DFT results

silicon (Si), Fe_i-Al_Si associate, charge +1, Cs symmetry, atom: the defect's Al, with 4 Si and 1 Fe as neighbours by PBEsol at r2SCAN's lattice => Einstein frequency along the stiffest axis (all other atoms fixed, 64-site supercell, single k-point) 396 1/cm